First-principles data

gas-phase reaction Co(Me-amd)2 + H2O → Co(OH)(Me-amd) + HMe-amd, Me-amd: N,N'-dimethylacetamidinato by PBE0-D3(BJ) (remark: not checked against measurements; a ground state's spin is unsure) → reaction entropy change at 298 K, 1 bar 47 J/(mol K)
vapor-phase ligand metathesis of RhF6 with SiH2I2 giving RhF5I and SiH2FI by ωB97X-D3(BJ) (remark: spin-contaminated; a ground state's spin is unsure) → ΔSr(T = 298 K, P = 1 bar) 25.2 J/(mol K), zero-point energy difference (products minus reactants) -1.6 kJ/mol
vapor-phase ligand metathesis of RuHCl(CO)3 with SiH4 giving RuH2(CO)3 and SiH3Cl by ωB97X-D3(BJ) → ΔSr(T = 298 K, P = 1 bar) 15.4 J/(mol K), zero-point energy difference (products minus reactants) 1.6 kJ/mol
the gas-phase oxidative addition NbCp(CO)3 + Si2H6 → Nb(SiH3)2Cp(CO)3 by ωB97X-D3(BJ) → ΔSr(T = 298 K, P = 1 bar) -177.8 J/(mol K), zero-point energy difference (products minus reactants) 10.9 kJ/mol
gas-phase oxidative addition Ru(cymene) + CH4 → RuH(cymene)(CH3), cymene: p-cymene by ωB97X-D3(BJ) (ωB97X-V for some structures) → ΔSr(T = 298 K, P = 1 bar) -156.3 J/(mol K), zero-point energy difference (products minus reactants) 3.0 kJ/mol
gas-phase protolytic ligand exchange between IrCl3 and CH3CH(CH3)OH forming Ir(CH3CH(CH3)O)Cl2 and HCl by ωB97X-D3(BJ) → ΔSr(T = 298 K, P = 1 bar) -47.1 J/(mol K), zero-point energy difference (products minus reactants) -9.6 kJ/mol
gas-phase silylation Cu(P(CH3)3)(acac) + SiH4 → Cu(P(CH3)3)(SiH3) + Hacac, Hacac: acetylacetone (enol), acac: acetylacetonate by ωB97X-D3(BJ) → ΔSr(T = 298 K, P = 1 bar) 34.9 J/(mol K)
the gas-phase reaction HCl + Si(OCH3)(OSiH3)3 → CH3OH + SiCl(OSiH3)3, second reactant: a molecular model of a methoxy group; surface modeled: silica by ωB97X-D3(BJ) → ΔSr(T = 298 K, P = 1 bar) 14.1 J/(mol K)
gas-phase oxidative-addition pathway from IrCl(CO)2 + CH3CH2I to Ir(C2H5)ClI(CO)2 by ωB97X-D3(BJ) → ΔSr(T = 298 K, P = 1 bar) -176.2 J/(mol K), zero-point energy difference (products minus reactants) 4.2 kJ/mol
gas-phase proton-transfer reaction SiClF2CH3 + HF → SiClF3 + CH4 by ωB97X-D3(BJ) → ΔSr(T = 298 K, P = 1 bar) -15.0 J/(mol K), zero-point energy difference (products minus reactants) 4.1 kJ/mol
gas-phase reaction (C5H5)Rh(CH2CHCHCH2) + HCl → Rh(CH2CHCHCH2)Cl + cyclopentadiene by ωB97X-D3(BJ) → ΔSr(T = 298 K, P = 1 bar) 43.8 J/(mol K), zero-point energy difference (products minus reactants) 6.9 kJ/mol
protolysis of CpIn by CH3CH2OH in the gas phase, giving In(CH3CH2O) and cyclopentadiene by ωB97X-D3(BJ) → ΔSr(T = 298 K, P = 1 bar) 18.8 J/(mol K), zero-point energy difference (products minus reactants) -2.7 kJ/mol